When Hf2AlC (space group R-3m) (on the lattice of Hf2GaC) is calculated with r2SCAN meta-GGA, the minimum optical phonon frequency ω_min at the Γ point (imaginary modes negative) is 134.6 1/cm.